Simulation summary

At the GGA-PBE level, the Pt₂GeSi (1 0 0) surface [Pmn2₁, #31] (7.2 Å film) (remark: doubtful: it includes the strain energy of another functional's geometry) shows a surface energy γ of 1.27 J m-2.
According to GGA-PBEsol, the In₂Sc₃N₅ (1 0 0) surface [C2/m, #12] (4.7 Å film) has a mean nearest-neighbour distance of 2.053 angstrom, a z_max − z_min of the slab's atomic positions of 3.473 angstrom and a minimum atomic pair distance r_min of 2.023 angstrom.
At the DFT-LDA level, a neutral Te-on-Ge antisite (site 1 of 2) in ScGe2SbTe5 [P3m1] (36-atom cell) (remark: doubtful: the moment doesn't fit the electron count, so bands are partly filled on this k-mesh) shows a total spin magnetic moment of the cell of 1.323 Bohr magnetons and a max. atomic spin moment ms of 0.473 Bohr magnetons.
According to r2SCAN+D3(BJ), a freestanding sheet of Nb₂SeS₃Br₄ [Cm, #8] (1 layer) has an EA of 4.16 eV.
At the GGA-PBE level, the ZrHfO₄ (0 1 0) surface [Pmmn, #59] (7.1 Å film) shows an ionization potential of 5.77 eV.
At the GGA-PBE level, a neutral Si vacancy (site 2 of 2) in Ge3Si [P3m1] (32-atom cell, Si-rich) (remark: doubtful: it includes the strain energy of another functional's geometry) shows a ΔEf of 1.75 eV.
At the HSE06@PBE level, a freestanding sheet of 1T-SnSSe (3 layers) (remark: doubtful) shows an EA of 5.56 eV.
According to GGA-PBEsol, the NbTiSi₄ (1 1 0) surface [F222, #22] (4.1 Å film) has a WF of 4.20 eV.
According to GGA-PBEsol, GaTe [I4/mcm, #140] has a theoretical energy gap of 0.00 eV. When GaTe (layered, C2/m) is measured, the band gap is 1.8 eV (0 K).
According to EAM (force field), the Al₃Cu (1 1 1) surface [Pm-3m, #221] (11.2 Å film) has a surface energy γ of 1.09 J m-2.
At the r²SCAN level, a freestanding sheet of SnGeSe₄ shows an EA of 5.54 eV.
At the PBE+U level, a (100) film of Pd2PtCo3O6 (about 13 Å thick (on the ordered crystal's own axes), with Se for the outermost O) shows an average DOS within approximately ±0.2 eV of the Fermi level of 0.218 states/eV per atom.